Simulation summary

In1 Se4 Ta2 in Imm2, #44 | r2SCAN+rVV10 | modulus of elasticity in shear: 27 GPa | Young modulus: 69 GPa
Ga1 Sb2 Sm1 in C222₁, #20 | r2SCAN meta-GGA (remark: 4f moments left out) | net magnetization: 0.00 μB/atom